{"formula": "orthorhombic TiNbMo", "sg": "Fmm2, no. 42", "xc": "r2SCAN", "formation energy from the elements [eV per atom]": -0.02}
{"formula": "orthorhombic YIrGa₄", "sg": "Pmma, no. 51", "xc": "r2SCAN", "formation energy from the elements [eV per atom]": -0.61}
{"formula": "monoclinic MgPd₆As₂", "sg": "C2/m, no. 12", "xc": "r2SCAN", "formation energy from the elements [eV per atom]": -0.43}
{"formula": "Sr2NiZn2P3", "sg": "P63/mmc", "xc": "r2SCAN", "formation energy from the elements [eV per atom]": -0.87}
{"formula": "orthorhombic BPSe₄", "sg": "I222, no. 23", "xc": "r2SCAN+rVV10", "formation energy from the elements [eV per atom]": -0.10}
{"formula": "monoclinic sodium permanganate", "sg": "P2₁/c, no. 14", "xc": "r2SCAN", "formation energy from the elements [eV per atom]": -1.48}
{"formula": "trigonal FeMoCl₆", "sg": "P3̄1c, no. 163", "xc": "r2SCAN+U+rVV10", "formation energy from the elements [eV per atom]": -1.19}
{"formula": "tetragonal Na₂BeSiS₄", "sg": "I4̄, no. 82", "xc": "r2SCAN", "formation energy from the elements [eV per atom]": -1.17}
{"formula": "tetragonal SrPtCuAs₂", "sg": "P4/nmm, no. 129", "xc": "r2SCAN", "formation energy from the elements [eV per atom]": -0.76}
{"formula": "KLiIn2I8", "sg": "P-3", "xc": "r2SCAN+rVV10", "formation energy from the elements [eV per atom]": -0.91}
{"formula": "monoclinic Tl₂BeBr₄", "sg": "P2₁/m, no. 11", "xc": "r2SCAN+rVV10", "formation energy from the elements [eV per atom]": -1.07}
{"formula": "ZnTaNbO6", "sg": "P-31c", "xc": "r2SCAN", "formation energy from the elements [eV per atom]": -2.62}
{"formula": "triclinic Cs₃Am₂Cl₈", "sg": "P1̄, no. 2", "xc": "r2SCAN+rVV10", "formation energy from the elements [eV per atom]": -2.43}
{"formula": "monoclinic CsTl₂HgBr₆", "sg": "Cm, no. 8", "xc": "r2SCAN+rVV10", "formation energy from the elements [eV per atom]": -0.92}
{"formula": "orthorhombic Ca₂CuAu₂", "sg": "Immm, no. 71", "xc": "r2SCAN", "formation energy from the elements [eV per atom]": -0.60}
{"formula": "cubic VCo₇", "sg": "Fm3̄m, no. 225", "xc": "r2SCAN", "formation energy from the elements [eV per atom]": 0.02}
{"formula": "tetragonal Hf₂MoIr", "sg": "P4/mmm, no. 123", "xc": "r2SCAN", "formation energy from the elements [eV per atom]": -0.59}
{"formula": "rhombohedral ZrTiNi₂", "sg": "R3̄m, no. 166", "xc": "r2SCAN", "formation energy from the elements [eV per atom]": -0.37}
{"formula": "C5H8N10", "sg": "P21", "xc": "r2SCAN+rVV10", "formation energy from the elements [eV per atom]": 0.09}
{"formula": "monoclinic Mg(HSeO₃)₂·4H₂O", "sg": "C2/c, no. 15", "xc": "r2SCAN+rVV10", "formation energy from the elements [eV per atom]": -1.21}
{"formula": "rhombohedral La₃Ni₂Al₇", "sg": "R3̄m, no. 166", "xc": "r2SCAN", "formation energy from the elements [eV per atom]": -0.57}
{"formula": "Ca2Pd4Bi3", "sg": "Cmce", "xc": "r2SCAN", "formation energy from the elements [eV per atom]": -0.59}
{"formula": "Rb4Ga2S5", "sg": "P-1", "xc": "r2SCAN+rVV10", "formation energy from the elements [eV per atom]": -1.30}
{"formula": "orthorhombic NbFeB", "sg": "Pmma, no. 51", "xc": "r2SCAN", "formation energy from the elements [eV per atom]": -0.49}